Computed values

## Au2Al2S3Se (C2)
DFT-PBEsol results
bulk modulus B_0: 51 GPa

## rhombohedral K₃RbCdAs₂ (R3m)
DFT-PBEsol results
hole conductivity effective mass (directional harmonic mean): 1.772 mₑ
Hill shear modulus: 7.53 GPa
isotropic Young's modulus in the Voigt–Reuss–Hill (VRH) scheme: 19.39 GPa
second-order elastic constant C11: 27.29 GPa
second-order elastic constant C12: 9.53 GPa

## monoclinic BaZrSiO₅ (C2/c)
DFT (r2SCAN) results
⟨ε_∞⟩: 3.557
isotropically averaged refractive index n(λ → ∞): 1.886

## AuCuHgSnS4 (I-4)
DFT-PBEsol results
remark: without LO-TO splitting
maximum zone-center phonon frequency (no LO-TO splitting): 320 cm⁻¹